Simulation summary

NiAs (nickel arsenide) in Fm-3m, #225 | GGA-PBE | ρ_calc: 7.459 g/cm3 | avg. NN distance r_NN: 2.459 Å | unit cell dimension a: 4.918 Å | closest interatomic contact involving nickel: 2.459 Å [experiment: NiAs (nickeline, P63/mmc): density = 7.78 g/cm³ (specific gravity)]
zinc-blende AlP in F-43m, -1.6% uniaxial strain along [110] | GGA-PBE | calculated VBM–CBM gap: 1.44 eV [experiment: unstrained AlP (zincblende, F-43m): band gap = 2.42 eV (300 K, indirect)]
RbGaCuN2 (rubidium gallium copper nitride) in P-4m2, #115, +2% uniaxial strain along [001] | LDA | DOS near E_F (about ±0.2 eV): 0.790 states/eV per atom | energy difference ΔE with respect to the unstrained lattice: 1.389 meV atom⁻¹
SnSi3C2Ge2 in Cm, #8 | MACE-MPA-0 (machine-learned potential) | B_0: 93 GPa